DFT results

compound, space group, functional, result
Zr2IrIn, "P4/mmm, #123", DFT (r2SCAN), mean Bader atomic volume of zirconium 15.2 Å^3; mean Bader atomic volume of iridium 23.1 Å^3; mean Bader atomic volume of indium 26.0 Å^3
CsNaCdS2, "I-4m2, #119", r2SCAN+rVV10, electron effective mass for density of states calculations 0.28 mₑ; effective conduction band density of states (300 K) 3.7e+18 cm⁻³; energy distance from the lowest conduction band to the next 1.67 eV; hole mass 1.4 mₑ; hole DOS effective mass 1.9 mₑ; NV (300 K) 6.5e+19 cm⁻³